First-principles data

## TiO₃ in R3̄c, No. 167, at the lattice parameters of IrO₃
hybrid DFT (HSE06) results
net magnetic moment μ: 0.50 μ_B/atom

## Sr₂LaTaO₆ in C2/m, No. 12
DFT (r2SCAN) results
reciprocal of the direction-averaged inverse hole effective mass: 3.151 mₑ

## Sb₆O₈S in R3̄, No. 148
optPBE-vdW results
conduction-band effective mass: 0.70 mₑ

## geikielite (MgTiO₃)
r2SCAN+D3(BJ) results
relative permittivity εr (electronic contribution, averaged over directions): 4.385
static refractive index n(0) averaged over directions: 2.094
optical birefringence (extraordinary minus ordinary): -0.272
lab value: refractive index 2.19 (geikielite (hexagonal), mean index)

## CaNiC in P4₂/mmc, No. 131
DFT (r2SCAN) results
volume: 15.8 Å³/atom

## Cs₂P₂SO₅ in Imm2, No. 44, (001) in-plane biaxial strain of +1%
HSE06+BSE results
binding energy Eb of the lowest-energy direct exciton: 2.474 eV
index of refraction n at a wavelength of 589 nm accounting for electron-hole attraction: 1.682

## IrRh₂Pt in I4/mmm, No. 139
hybrid DFT (HSE06) results
remark: doubtful: it includes the strain energy of another functional's geometry
enthalpy of formation: -0.01 eV/atom

## Sr₆S₅Se in C2/m, No. 12, (001) in-plane biaxial strain of +1.5%
DFT (LDA) results
computed lowest direct bandgap: 2.671 eV

## YNbAl₄ in F4̄3m, No. 216
MACE-MPA-0 (machine-learned potential) results
longitudinal sound speed in the polycrystalline material: 7.152 km s⁻¹
vt (polycrystal): 4.181 km s⁻¹
θD from elastic constants: 528.5 K

## LuFCl₂ in C2/c, No. 15, under 4 GPa
PET-OMat-S (machine-learned potential) results
volume: 18.6 Å³/atom

## Sc3SbTe2 in Immm
hybrid DFT (HSE06) results
remark: without LO-TO splitting
highest-frequency Γ mode without LO–TO splitting: 229 cm^-1

## CsKS in F4̄3m, No. 216
DFT (r2SCAN) results
enthalpy of formation: -1.20 eV/atom